First-principles data

Task: estimate the r2SCAN+rVV10 result for the etch step (*O)2ZrF2 + HCl(g) → (*O)ZrClF2···*OH (HCl adding across the Zr-O back bond; once the site has reacted with 1 HF; Zr in place of the reacting Si atom; the site also has a dative bond to *OH) on α-cristobalite SiO2(101) with 4.9 single silanols per nm² (1.63 nm² cell).
Answer: Zr-Cl distance at the transition state (a bond that the reaction forms) 2.78 Å, O-H distance at the transition state (a bond that the reaction forms) 1.38 Å, scissile Cl–H bond length in the transition structure 1.44 Å and lower-bound value of the transition structure's imaginary frequency 374 cm^-1